crystal & symmetry & method & hole effective mass (harmonic mean over directions) [m_e] \\
\hline
Cd2MgZn3Te6 & P1 & DFT-LDA & 0.210 \\